{"compound": "ZnMn15O4F24", "space_group": "Cm", "method": "r2SCAN+U", "bulk modulus K [GPa]": 109}
{"compound": "NaCaLuF6", "space_group": "Imm2", "method": "DFT (r2SCAN)", "bulk modulus K [GPa]": 81}
{"compound": "Sc3CuSi2", "space_group": "Pnma", "method": "r2SCAN+rVV10", "bulk modulus K [GPa]": 95}
{"compound": "Pb2Sb2Te5", "space_group": "P-3m1", "method": "r2SCAN+rVV10", "bulk modulus K [GPa]": 35}
{"compound": "V4Ga2N", "space_group": "I4_1/amd", "method": "DFT (r2SCAN)", "bulk modulus K [GPa]": 158}
{"compound": "Fe8TaO4(PO4)7", "space_group": "P1", "method": "r2SCAN+U", "bulk modulus K [GPa]": 5}
{"compound": "Fe2Al13", "space_group": "P-1", "method": "DFT (r2SCAN)", "bulk modulus K [GPa]": 100}
{"compound": "LaGeSbO6", "space_group": "P312", "method": "DFT (r2SCAN)", "bulk modulus K [GPa]": 154}
{"compound": "Cu2In2Te3S", "space_group": "C2", "method": "r2SCAN+rVV10", "bulk modulus K [GPa]": 57}
{"compound": "rock-salt TiN", "space_group": "Fm-3m", "method": "DFT (PBEsol)", "bulk modulus K [GPa]": 302, "observed": "bulk modulus = 292 GPa"}
{"compound": "Ba4GaTaO8", "space_group": "Cmmm", "method": "DFT (r2SCAN)", "bulk modulus K [GPa]": 107}
{"compound": "Co2PS3", "space_group": "P21", "method": "DFT (r2SCAN)", "bulk modulus K [GPa]": 135}